When a neutral iridium vacancy (V$_{Ir}$) (14-fold site) in In$_4$Ir$_3$Rh in No. 139 (32-atom cell, chemical potentials of the pure elements) is calculated with PBEsol, the formation enthalpy is -0.26 eV.
When the (100) surface of ScZrTaO6 in P42nm (9.6 Å film) is calculated with TM, the ionization potential is 7.64 eV.